Calculated properties

GaN (gallium(III) nitride) (P-6m2) was studied in rev-vdW-DF2, where its lowest Γ-point phonon frequency excluding acoustic modes (imaginary reported as negative) equals -83.35 cm⁻¹.

Within PET-MAD-S 1.6 (machine-learned potential), ordered Hf0.2Zr0.6Ti0.2N (Cm) is found to have a lowest Γ-point phonon frequency excluding acoustic modes (imaginary reported as negative) of 118.9 cm⁻¹.

Within MACE-MPA-0 (machine-learned potential), NiCu2 (Fm-3m) (on the lattice of NiPt2) is found to have a lowest Γ-point phonon frequency excluding acoustic modes (imaginary reported as negative) of 115.5 cm⁻¹.

hexagonal sodium bismuthide (P6_3/mmc) was studied in DFT (LDA), where its lowest Γ-point phonon frequency excluding acoustic modes (imaginary reported as negative) equals 35.13 cm⁻¹.

TaHfSi (Pnma) was studied in MACE-MPA-0 (machine-learned potential), where its lowest Γ-point phonon frequency excluding acoustic modes (imaginary reported as negative) equals 81.71 cm⁻¹.

TlAu2Y (Fm-3m) (external pressure of 1 GPa) was studied in DFT-PBEsol, where its lowest Γ-point phonon frequency excluding acoustic modes (imaginary reported as negative) equals 72.03 cm⁻¹.

Within PET-OMat-S (machine-learned potential), VAlMg2O6 (Cc) is found to have a lowest Γ-point phonon frequency excluding acoustic modes (imaginary reported as negative) of 86.28 cm⁻¹.

Within PET-OMAD-S (machine-learned potential), ordered SnGe1.5Si0.5N4 (Cm) is found to have a lowest Γ-point phonon frequency excluding acoustic modes (imaginary reported as negative) of 128.6 cm⁻¹.